Simulation summary

Li16La7Co8InH64 [P-3m1] by DFT-HSE06 => computed fundamental gap including spin–orbit effects 2.20 eV
PdCO3 [P21/m] by HSE06+D3 => computed fundamental gap including spin–orbit effects 1.99 eV, energy above the convex hull of competing phases 94 meV/atom